Simulation summary

In6P5As [No. 8] / HSE06@PBE / theoretical direct band gap: 0.894 eV